First-principles data

* adsorbed SiCl2F2 on Si-terminated TaSi2(10-12): rev-vdW-DF2 (remark: this method missed its lab check on binding energies) harmonic Gibbs free energy of adsorption at 10 Pa and 200 °C 0.87 eV, harmonic Gibbs free energy of adsorption at 10 Pa and 300 °C 1.11 eV, harmonic Gibbs free energy of adsorption at 10 Pa and 400 °C 1.34 eV
* adsorbed CH3C(CH2)NCCH2 on Si-terminated NiSi2(111): r2SCAN+rVV10//rev-vdW-DF2 (remark: the same calculation in rev-vdW-DF2 missed its lab check on binding energies) harmonic Gibbs free energy of adsorption at 10 Pa and 200 °C -1.22 eV, harmonic Gibbs free energy of adsorption at 10 Pa and 300 °C -0.90 eV, harmonic Gibbs free energy of adsorption at 10 Pa and 400 °C -0.59 eV
* Rh(hfac)(CO)2 adsorbed on Rh(211), hfac: hexafluoroacetylacetonate: r2SCAN+rVV10//rev-vdW-DF2 (remark: the same calculation in rev-vdW-DF2 missed its lab check on binding energies; the slab's lower magnetic state isn't used) harmonic Gibbs free energy of adsorption at 10 Pa and 200 °C -3.33 eV, harmonic Gibbs free energy of adsorption at 10 Pa and 300 °C -3.04 eV, harmonic Gibbs free energy of adsorption at 10 Pa and 400 °C -2.76 eV
* Si-terminated hexagonal MoSi2(10-11) with adsorbed CH3: RPBE//rev-vdW-DF2 (remark: the same calculation in rev-vdW-DF2 missed its lab check on binding energies) harmonic Gibbs free energy of adsorption at 10 Pa and 200 °C -0.81 eV, harmonic Gibbs free energy of adsorption at 10 Pa and 300 °C -0.58 eV, harmonic Gibbs free energy of adsorption at 10 Pa and 400 °C -0.34 eV
* Si-terminated IrSi(011) slab (axes b < a < c) carrying adsorbed CH3CHO: r2SCAN+rVV10//rev-vdW-DF2 (remark: the same calculation in rev-vdW-DF2 missed its lab check on binding energies) harmonic Gibbs free energy of adsorption at 10 Pa and 200 °C -0.58 eV, harmonic Gibbs free energy of adsorption at 10 Pa and 300 °C -0.29 eV, harmonic Gibbs free energy of adsorption at 10 Pa and 400 °C -0.01 eV
* PF3 on Co/Si-terminated CoSi2(110): r2SCAN+rVV10//rev-vdW-DF2 (remark: the same calculation in rev-vdW-DF2 missed its lab check on binding energies) harmonic Gibbs free energy of adsorption at 10 Pa and 200 °C -0.51 eV, harmonic Gibbs free energy of adsorption at 10 Pa and 300 °C -0.26 eV, harmonic Gibbs free energy of adsorption at 10 Pa and 400 °C -0.01 eV
* SiCl2 on the (110) surface of tungsten: RPBE//rev-vdW-DF2 (remark: the same calculation in rev-vdW-DF2 missed its lab check on binding energies; some starts fell apart, so it may be short-lived) harmonic Gibbs free energy of adsorption at 10 Pa and 200 °C -0.82 eV, harmonic Gibbs free energy of adsorption at 10 Pa and 300 °C -0.56 eV, harmonic Gibbs free energy of adsorption at 10 Pa and 400 °C -0.31 eV
* CHCCHCHCCH on the (111) surface of molybdenum: r2SCAN+rVV10//rev-vdW-DF2 (remark: the same calculation in rev-vdW-DF2 missed its lab check on binding energies) harmonic Gibbs free energy of adsorption at 10 Pa and 200 °C -6.37 eV, harmonic Gibbs free energy of adsorption at 10 Pa and 300 °C -6.04 eV, harmonic Gibbs free energy of adsorption at 10 Pa and 400 °C -5.70 eV
* Ti(CH3)2Cp2 adsorbed on Al-terminated Al3Ti(110): r2SCAN+rVV10//rev-vdW-DF2 (remark: the same calculation in rev-vdW-DF2 missed its lab check on binding energies; some starts fell apart, so it may be short-lived) harmonic Gibbs free energy of adsorption at 10 Pa and 200 °C 0.66 eV, harmonic Gibbs free energy of adsorption at 10 Pa and 300 °C 0.92 eV, harmonic Gibbs free energy of adsorption at 10 Pa and 400 °C 1.19 eV
* SiF3N(CH3)2 adsorbed on Ni-terminated δ-Ni2Si(100) (axes b < a < c): optB88-vdW//rev-vdW-DF2 (remark: the same calculation in rev-vdW-DF2 missed its lab check on binding energies) harmonic Gibbs free energy of adsorption at 10 Pa and 200 °C 0.23 eV, harmonic Gibbs free energy of adsorption at 10 Pa and 300 °C 0.51 eV, harmonic Gibbs free energy of adsorption at 10 Pa and 400 °C 0.79 eV
* SiCl3CH3 adsorbed on Si-terminated PtSi(011) (axes b < a < c): rev-vdW-DF2 (remark: this method missed its lab check on binding energies) harmonic Gibbs free energy of adsorption at 10 Pa and 200 °C 0.80 eV, harmonic Gibbs free energy of adsorption at 10 Pa and 300 °C 1.04 eV, harmonic Gibbs free energy of adsorption at 10 Pa and 400 °C 1.27 eV
* BH2OC(CF3)(CHC(CF3)(O)) adsorbate on Ir(111): rev-vdW-DF2 (remark: this method missed its lab check on binding energies; a bond is so stretched that an adsorbate may be little more than its pieces; some starts fell apart, so it may be short-lived) harmonic Gibbs free energy of adsorption at 10 Pa and 200 °C -0.62 eV, harmonic Gibbs free energy of adsorption at 10 Pa and 300 °C -0.31 eV, harmonic Gibbs free energy of adsorption at 10 Pa and 400 °C -0.01 eV
* NHNH on the (0001) surface of ruthenium: RPBE//rev-vdW-DF2 (remark: the same calculation in rev-vdW-DF2 missed its lab check on binding energies) harmonic Gibbs free energy of adsorption at 10 Pa and 200 °C -0.32 eV, harmonic Gibbs free energy of adsorption at 10 Pa and 300 °C -0.06 eV, harmonic Gibbs free energy of adsorption at 10 Pa and 400 °C 0.20 eV
* Al[MeC(NiPr)2]Cl2 adsorbed on AlCo-terminated CoAl(110), iPr-amd: N,N'-diisopropylacetamidinate: rev-vdW-DF2 (remark: this method missed its lab check on binding energies; the program warned about an electronic state) harmonic Gibbs free energy of adsorption at 10 Pa and 200 °C -0.02 eV, harmonic Gibbs free energy of adsorption at 10 Pa and 300 °C 0.32 eV, harmonic Gibbs free energy of adsorption at 10 Pa and 400 °C 0.65 eV
* AlClI2 adsorbate on Al-terminated γ-TiAl (110): r2SCAN+rVV10//rev-vdW-DF2 (remark: the same calculation in rev-vdW-DF2 missed its lab check on binding energies; the slab's lower magnetic state isn't used) harmonic Gibbs free energy of adsorption at 10 Pa and 200 °C -0.98 eV, harmonic Gibbs free energy of adsorption at 10 Pa and 300 °C -0.71 eV, harmonic Gibbs free energy of adsorption at 10 Pa and 400 °C -0.44 eV
* SiI3OCH(CH2N(CH3)2)(CH3) on NiSi(111) with mixed Ni–Si termination: optB88-vdW//rev-vdW-DF2 (remark: the same calculation in rev-vdW-DF2 missed its lab check on binding energies) harmonic Gibbs free energy of adsorption at 10 Pa and 200 °C -0.29 eV, harmonic Gibbs free energy of adsorption at 10 Pa and 300 °C 0.03 eV, harmonic Gibbs free energy of adsorption at 10 Pa and 400 °C 0.35 eV